At the r²SCAN level, Ag₆UF₁₂ [R3̄, No. 148] shows a ρλ along the worst axis of 369 ×10⁻¹⁶ Ω m² and a degree of transport spin polarisation of -99 %. According to r²SCAN, Ho₃Ag₃Ga₈ [Immm, No. 71] has a ρλ along the worst axis of 48.5 ×10⁻¹⁶ Ω m². According to r²SCAN, Ba₂Rh₃PdSn₄ [P4̄m2, No. 115] has a ρλ along the worst axis of 51.8 ×10⁻¹⁶ Ω m². According to r²SCAN, VCrB [Pnma] has a ρλ along the worst axis of 18.4 ×10⁻¹⁶ Ω m². At the r²SCAN level, Mg₈Pd₂Ga [Cm, No. 8] shows a ρλ along the worst axis of 22.6 ×10⁻¹⁶ Ω m². At the r²SCAN level, Y2MgRu2 [Immm] shows a ρλ along the worst axis of 23.2 ×10⁻¹⁶ Ω m². According to r²SCAN, Zr₃Mn₂Ag [P4/mmm, No. 123] has a ρλ along the worst axis of 15.1 ×10⁻¹⁶ Ω m² and a degree of transport spin polarisation of 29 %. At the r²SCAN level, CaYNi [C2/m, No. 12] shows a ρλ along the worst axis of 25.5 ×10⁻¹⁶ Ω m² and a degree of transport spin polarisation of -2 %. According to r²SCAN, Ca2Pd6As2P3 [I4/mmm] has a ρλ along the worst axis of 20.9 ×10⁻¹⁶ Ω m². At the r²SCAN level, BaPtIn2Ge [I4mm] shows a ρλ along the worst axis of 18.0 ×10⁻¹⁶ Ω m². According to r²SCAN, ZrMnNi [Amm2] has a ρλ along the worst axis of 26.1 ×10⁻¹⁶ Ω m² and a degree of transport spin polarisation of 52 %. According to r²SCAN, ThAs₂ [P4/nmm, No. 129] has a ρλ along the worst axis of 34.0 ×10⁻¹⁶ Ω m². According to r²SCAN, SrCu₂GeSi [I4mm, No. 107] has a ρλ along the worst axis of 14.3 ×10⁻¹⁶ Ω m². According to r²SCAN, Ti₂Cu₃Al [P6₃/mmc, No. 194] has a ρλ along the worst axis of 14.8 ×10⁻¹⁶ Ω m² and a degree of transport spin polarisation of -29 %. According to r²SCAN, Ba4Pd3Zn [Pmm2] has a ρλ along the worst axis of 41.3 ×10⁻¹⁶ Ω m². According to r²SCAN, Ag₇Se₃S [Cm, No. 8] has a ρλ along the worst axis of 146 ×10⁻¹⁶ Ω m².